Formula, System, Theory, "ZPE contribution to the surface reaction barrier E_a, referenced to the adsorbed reactant [eV]", "Zero-point vibrational contribution to the energy of the activated complex, relative to the separated reactants [eV]", Zero-point correction to E_ads before reaction [eV], ΔZPE of reaction (separated reactants → product) [eV]
otherwise H-covered Si(001)-2×1, "reaction GeH4(g) → GeH3* + H* (dissociative adsorption) at the two atoms of one dimer (bare Si and bare Si), 2.36 nm² cell", r²SCAN+rVV10, -0.02, 0.00, 0.03, 0.05